Within rev-vdW-DF2, SiH<sub>3</sub>Cl* on CsCl-structured RuSi(110), Ru/Si-terminated, precovered with 12.3 F nm⁻² (0.97 nm² cell) (remark: the surface itself rearranges; the layer rearranges into a lower form than its reference; an adsorbed state may be short-lived; it may split as it lands; the layer has a lower arrangement that the search missed; may include a further rebuilding of the surface) is found to have a net Bader charge on the adsorbate of 0.16 e, a work function change on adsorption of -0.23 eV and a highest harmonic wavenumber of the adsorbate of 2227 cm-1.
Within r2SCAN+rVV10, BF<sub>3</sub> on hydroxylated monoclinic HfO<sub>2</sub>(001) with 7.6 bridging OH per nm² (coverage 0.95 per nm², intact) is found to have a net Bader charge on the adsorbate of -0.03 e and a vacuum level shift on adsorption of 0.59 eV.
SiH3Cl adsorbed on Si-terminated tetragonal MoSi2(112) precovered with 3.6 (Cp) per nm² (1.65 nm² cell) was studied in rev-vdW-DF2 (remark: the search may have missed a lower arrangement of the layer), where its net Bader charge on the adsorbate equals -0.02 e, its work function change on adsorption equals 0.14 eV and its highest harmonic wavenumber of the adsorbate equals 2203 cm-1.
Mo(CH<sub>2</sub>CHCH<sub>2</sub>)<sub>4</sub> adsorbed on the Mo(110) surface precovered with 9.1 × 10^14 NH/cm² (1.75 nm² cell) was studied in rev-vdW-DF2 (remark: the layer rearranges into a higher form than its reference, and a lower one may exist; the layer has a lower arrangement that the search missed), where its net Bader charge on the adsorbate equals -1.73 e, its work function change on adsorption equals 0.25 eV and its highest harmonic wavenumber of the adsorbate equals 3087 cm-1.
Within r2SCAN+rVV10, CO on β-Si<sub>3</sub>N<sub>4</sub>(0001) with 6.0 Si-H and 6.0 NH per nm² (coverage 0.67 per nm², intact) is found to have a net Bader charge on the adsorbate of -0.01 e and a vacuum level shift on adsorption of 0.02 eV.
Within rev-vdW-DF2, atomic Si adsorbed on Ni/Si-terminated NiSi(111) precovered with 2.6 Si per nm² (1.16 nm² cell) is found to have a net Bader charge on the adsorbate of 0.13 e, a work function change on adsorption of 0.03 eV and a highest harmonic wavenumber of the adsorbate of 232 cm-1.
Within rev-vdW-DF2, Ir(Me-amd)(CO)2 adsorbed on Ir(111) precovered with 11.2 Al per nm² (1.61 nm² cell, Me-amd: N,N'-dimethylacetamidinate) (remark: the surface itself rearranges; an adsorbed state may be short-lived; the search may have missed a lower arrangement of the layer) is found to have a net Bader charge on the adsorbate of -3.86 e, a work function change on adsorption of -0.28 eV and a highest harmonic wavenumber of the adsorbate of 3068 cm-1.
RuH<sub>2</sub>(PF<sub>3</sub>)<sub>4</sub> adsorbed on the Ru(0001) surface precovered with 1.9 × 10^14 PF<sub>3</sub>/cm² (1.59 nm² cell) was studied in rev-vdW-DF2 (remark: an adsorbed state may be short-lived; it may split as it lands), where its net Bader charge on the adsorbate equals -0.03 e, its work function change on adsorption equals -0.61 eV and its highest harmonic wavenumber of the adsorbate equals 1919 cm-1.
SiH<sub>2</sub>Cl adsorbed on Co/Si-terminated CoSi(100) precovered with 1.3 iPr-amd per nm² (1.56 nm² cell, iPr-amd: N,N'-diisopropylacetamidinate) was studied in rev-vdW-DF2, where its net Bader charge on the adsorbate equals -0.18 e, its work function change on adsorption equals 0.07 eV and its highest harmonic wavenumber of the adsorbate equals 2099 cm-1.
Within rev-vdW-DF2, AlH(CH3)2Cl adsorbed on Al/Ru-terminated RuAl(110) (remark: some starts fell apart, so it may be short-lived) is found to have a net Bader charge on the adsorbate of -0.48 e, a work function change on adsorption (one adsorbate per 1.01 nm²) of -0.25 eV and a highest harmonic wavenumber of the adsorbate of 3024 cm-1.
Al(CH<sub>3</sub>)(ads) on Ni<sub>2</sub>Al<sub>3</sub>(10-11) with Al termination was studied in rev-vdW-DF2, where its net Bader charge on the adsorbate equals 0.35 e, its work function change on adsorption (one adsorbate per 1.21 nm²) equals 0.21 eV and its highest harmonic wavenumber of the adsorbate equals 3022 cm-1.
SiH<sub>4</sub> on Si-terminated Mo<sub>3</sub>Si(110) with a preadsorbed N(CH<sub>3</sub>)<sub>2</sub> density of 3.7 × 10¹⁴ cm⁻² (1.35 nm² cell) was studied in rev-vdW-DF2 (remark: the search may have missed a lower arrangement of the layer), where its net Bader charge on the adsorbate equals -0.39 e, its work function change on adsorption equals 0.28 eV and its highest harmonic wavenumber of the adsorbate equals 2048 cm-1.